Calculations on BaMg2Au in R3m with SCAN (remark: doubtful: it includes the strain energy of another functional's geometry) yield a ΔEf of -0.5 eV atom⁻¹.